Calculated properties

| formula | symmetry | case | theory | remark | result |
|---|---|---|---|---|---|
| ScCuSnS3 | Cmc21 | Cl substituting for S (next to 1 Cu, 2 Sc and 1 Sn), 8.33% Cl | PBEsol | - | computed largest gap near EF 0.851 eV; computed HOMO-LUMO energy gap ΔEHL 0.000 eV |
| InGa₅TeSe₅ | - | sheet | r2SCAN | doubtful | electron affinity 3.78 eV |